Computed values

gas-phase ligand-exchange reaction InF₃ + AlH(CH₃)₂ → InHF₂ + Al(CH₃)₂F
functional: collision theory for hard spheres 5 Å across
remark: not checked against measurements; no saddle was found, and the real rate may be far lower; one step's saddle wasn't found in DFT; the pair may be trapped as a complex
log10 of an upper bound on the high-pressure-limit rate coefficient in cm³ molecule⁻¹ s⁻¹ at 100 °C: -9.5
log10 of an upper bound on the high-pressure-limit rate coefficient in cm³ molecule⁻¹ s⁻¹ at 200 °C: -9.4
log10 of an upper bound on the high-pressure-limit rate coefficient in cm³ molecule⁻¹ s⁻¹ at 300 °C: -9.4
log10 of an upper bound on the high-pressure-limit rate coefficient in cm³ molecule⁻¹ s⁻¹ at 400 °C: -9.3

gas-phase insertion pathway from GaF₃ + SiH₂ to Ga(SiH₂F)F₂
functional: collision theory for hard spheres 5 Å across
remark: not checked against measurements; no saddle was found, and the real rate may be far lower; may be far slower at low pressure
log10 of an upper bound on the high-pressure-limit rate coefficient in cm³ molecule⁻¹ s⁻¹ at 100 °C: -9.3
log10 of an upper bound on the high-pressure-limit rate coefficient in cm³ molecule⁻¹ s⁻¹ at 200 °C: -9.3
log10 of an upper bound on the high-pressure-limit rate coefficient in cm³ molecule⁻¹ s⁻¹ at 300 °C: -9.3
log10 of an upper bound on the high-pressure-limit rate coefficient in cm³ molecule⁻¹ s⁻¹ at 400 °C: -9.2

gas-phase ligand-exchange reaction TiBr₄ + AlH₃ → TiHBr₃ + AlH₂Br
functional: collision-limit rate theory on PW6B95-D3(BJ)//ωB97X-D3(BJ)
remark: not checked against measurements; no saddle was found, and the real rate may be far lower
log10 of an upper bound on the high-pressure-limit rate coefficient in cm³ molecule⁻¹ s⁻¹ at 100 °C: -10.1
log10 of an upper bound on the high-pressure-limit rate coefficient in cm³ molecule⁻¹ s⁻¹ at 200 °C: -9.7
log10 of an upper bound on the high-pressure-limit rate coefficient in cm³ molecule⁻¹ s⁻¹ at 300 °C: -9.5
log10 of an upper bound on the high-pressure-limit rate coefficient in cm³ molecule⁻¹ s⁻¹ at 400 °C: -9.4

the gas-phase protolysis Al(CH3CH(CH3)O)(CH3)2 + N2H4 → Al(NH2NH)(CH3)2 + CH3CH(CH3)OH
functional: collision-limit rate theory on r²SCAN-D4//ωB97X-D3(BJ)
remark: the same calculation in ωB97M-V missed its lab check on rates; no saddle was found, and the real rate may be far lower
log10 of an upper bound on the high-pressure-limit rate coefficient in cm³ molecule⁻¹ s⁻¹ at 100 °C: -15.3
log10 of an upper bound on the high-pressure-limit rate coefficient in cm³ molecule⁻¹ s⁻¹ at 200 °C: -13.9
log10 of an upper bound on the high-pressure-limit rate coefficient in cm³ molecule⁻¹ s⁻¹ at 300 °C: -12.9
log10 of an upper bound on the high-pressure-limit rate coefficient in cm³ molecule⁻¹ s⁻¹ at 400 °C: -12.2

gas-phase reaction Hf(N(CH3)2)4 + SiH(NH2)3 → HfH(N(CH3)2)3 + Si(NH2)3(N(CH3)2), second reactant: a molecular model of a hydride on nitride; surface modeled: silicon nitride
functional: collision-limit rate theory on PW6B95-D3(BJ)//ωB97X-D3(BJ)
remark: not checked against measurements; no saddle was found, and the real rate may be far lower
log10 of an upper bound on the high-pressure-limit rate coefficient in cm³ molecule⁻¹ s⁻¹ at 100 °C: -13.8
log10 of an upper bound on the high-pressure-limit rate coefficient in cm³ molecule⁻¹ s⁻¹ at 200 °C: -12.9
log10 of an upper bound on the high-pressure-limit rate coefficient in cm³ molecule⁻¹ s⁻¹ at 300 °C: -12.3
log10 of an upper bound on the high-pressure-limit rate coefficient in cm³ molecule⁻¹ s⁻¹ at 400 °C: -11.9

gas-phase ligand-exchange reaction Al(CH₃)₂Cl + BH₃ → AlH(CH₃)Cl + BH₂CH₃
functional: collision-limit rate theory on r²SCAN-D4//ωB97X-D3(BJ)
remark: not checked against measurements; no saddle was found, and the real rate may be far lower; the pair may be trapped as a complex
log10 of an upper bound on the high-pressure-limit rate coefficient in cm³ molecule⁻¹ s⁻¹ at 100 °C: -9.2
log10 of an upper bound on the high-pressure-limit rate coefficient in cm³ molecule⁻¹ s⁻¹ at 200 °C: -9.2
log10 of an upper bound on the high-pressure-limit rate coefficient in cm³ molecule⁻¹ s⁻¹ at 300 °C: -9.1
log10 of an upper bound on the high-pressure-limit rate coefficient in cm³ molecule⁻¹ s⁻¹ at 400 °C: -9.1

gas-phase protolysis Ta((CH3)3CN)(N(CH3)2)3 + HCl → Ta((CH3)3CN)(N(CH3)2)2Cl + HN(CH3)2
functional: collision theory for hard spheres 5 Å across
remark: not checked against measurements; no saddle was found, and the real rate may be far lower
log10 of an upper bound on the high-pressure-limit rate coefficient in cm³ molecule⁻¹ s⁻¹ at 100 °C: -9.4
log10 of an upper bound on the high-pressure-limit rate coefficient in cm³ molecule⁻¹ s⁻¹ at 200 °C: -9.4
log10 of an upper bound on the high-pressure-limit rate coefficient in cm³ molecule⁻¹ s⁻¹ at 300 °C: -9.3
log10 of an upper bound on the high-pressure-limit rate coefficient in cm³ molecule⁻¹ s⁻¹ at 400 °C: -9.3

gas-phase ligand-exchange reaction ScCl₃ + AlI₃ → ScCl₂I + AlClI₂
functional: collision-limit rate theory on ωB97M-V//ωB97X-D3(BJ)
remark: not checked against measurements; no saddle was found, and the real rate may be far lower; one step's saddle wasn't found in DFT; the pair may be trapped as a complex
log10 of an upper bound on the high-pressure-limit rate coefficient in cm³ molecule⁻¹ s⁻¹ at 100 °C: -9.7
log10 of an upper bound on the high-pressure-limit rate coefficient in cm³ molecule⁻¹ s⁻¹ at 200 °C: -9.7
log10 of an upper bound on the high-pressure-limit rate coefficient in cm³ molecule⁻¹ s⁻¹ at 300 °C: -9.6
log10 of an upper bound on the high-pressure-limit rate coefficient in cm³ molecule⁻¹ s⁻¹ at 400 °C: -9.6